Formula & Symmetry & Case & Method & Remark & Result \\
\hline
Zr5Te4 & I4/m & - & r2SCAN, for the best-conducting or the mean polarisation & above a zero of ε1 at 1.25 eV that is too damped to count & lowest plasmon energy for the electric field along the most conductive direction or averaged over directions 17.90 eV \\
RbSbS2 & C2/c & - & r2SCAN+rVV10 & - & bulk modulus B 18 GPa \\
MgAl$_4$SiP$_6$ & P$\bar{4}$2$_1$m & - & r2SCAN & - & ΔH$_f$ -0.66 eV atom⁻¹ \\
tungsten monoboride (WB) & Cmcm & - & PBEsol & - & total magnetic moment per atom 0.00 μ_B/atom \\
TlGeTe2 & P21/c & - & r2SCAN & - & modulus of rigidity (G) 7 GPa; Young's modulus of elasticity 18 GPa \\
LiAl$_4$O$_5$(OH)$_3$ & Cm & - & r2SCAN & - & hydrostatic piezoelectric coefficient d$_h$ 6.7 pC/N; maximum shear-mode piezoelectric charge coefficient 4.3 pC/N; max. thickness-shear k² 3.9 % \\
Re$_4$Ge$_2$Si$_5$ & P$\bar{4}$c2 & - & r2SCAN & - & total magnetic moment per atom 0.00 μ_B/atom \\
CuZnGe$_3$P$_5$ & P1 & temperature: 300 & r2SCAN+rVV10 & - & c-axis phonon thermal conductivity κ$_{ph}$ at T = 300 K (Boltzmann transport equation, r²SCAN meta-GGA) 35.23 W m⁻¹ K⁻¹; increase in lattice thermal conductivity on isotopic purification at 300 K (dispersion-corrected r2SCAN) 8.2 % \\
SrMn$_4$Be$_{10}$As$_{10}$ & C2/m & - & r2SCAN & - & ΔH$_f$ -0.33 eV atom⁻¹ \\
BiGeTe2 & R-3m & - & r2SCAN+rVV10 & - & cell volume per atom 29.1 Å^3/atom \\
PdScO2 & R-3m & (01-12) surface & PBEsol & - & surface energy per unit area 0.77 J/m^2 \\
ordered Ta$_{0.5}$Nb$_{0.5}$Re (211) surface & Fm$\bar{3}$m & - & r2SCAN & - & surface energy per unit area 3.51 J/m^2 \\
TlBaAg$_2$Cu$_2$Se$_4$ (010) surface & Cmm2 & - & r2SCAN & - & surface energy per unit area 0.41 J/m^2 \\
LaNbO3(TeO3) & P-1 & - & HSE06 & - & ΔH$_f$ -2.51 eV atom⁻¹ \\
LaAgTi$_2$O$_6$ & P2/c & - & r2SCANh & - & total magnetic moment per atom 0.00 μ_B/atom \\
CuMg$_2$AlSe$_4$ & I$\bar{4}$2m & - & r2SCAN & - & calculated density 3.95 g/cm3; formation energy with respect to competing phases 18 meV atom⁻¹; cohesive energy 3.72 eV atom⁻¹ \\